DFT results

r²SCAN on r²SCAN+rVV10 geometries run on clean Cu(111) surface, surface Cu atom (bonded to 9 Cu, and to N of the adsorbate; 0.3 Å above the adsorbate-free surface's top heavy atom; one of 2 alike) beside intact adsorbed Zr(NEtMe)4, adsorbate coverage of 0.67 per nm² finished: Bader effective charge of copper in the ground state = 0.07 e, atoms-in-molecules (AIM) charge on Cu with the core vacancy present and its charge counted = 0.56 e